r²SCAN run on Cs2I6KLa [Fm-3m] finished: E_f = -1.90 eV per atom
r²SCAN run on C2NbTi [R3m] finished: V/N = 10.9 A^3/atom